Compound; System; Method; Remark; Energy with respect to the energetically favoured geometry of site symmetry 3m [eV]; ⟨dNN⟩ around O [Å]; Displacement of the O atom from its ideal lattice site [Å]
SiGe (F-43m) with O on 3.12% of the Si sites (7.3×10²⁰ cm⁻³); ordered alloy, periodic array of neutral dopants, at the undoped r2SCAN lattice, second-lowest competing form, site symmetry -43m; r2SCAN; not checked against measurements; 0.10; 2.224; 0.00